DFT results

Task: estimate the rev-vdW-DF2 result for AlH(CH3) adsorbed on Al/Rh-terminated RhAl(110) precovered with 3.0 CH2CHCH2 per nm² (1.01 nm² cell) (remark: this method missed its lab check on clean surfaces).
Answer: ΔEf vs. Al(s) and CH4(g) -1.08 eV